Computed values

According to HSE06-D3(BJ)//r²SCAN+rVV10, the reaction O-H* + Mo(NtBu)2(NMe2)2 → O-Mo(NtBu)(NHtBu)(NMe2)2* (addition across a double bond) on hydroxylated α-cristobalite SiO2(101) with 4.9 single silanols per nm² (1.63 nm² surface cell) (remark: not checked against measurements) has an activation energy with respect to the adsorbed reactant of 0.45 eV, a saddle-point energy relative to the separated reactants of -0.77 eV, a reverse barrier of 0.53 eV and a ΔE‡_overall, largest rise from any state to a subsequent one of 0.45 eV.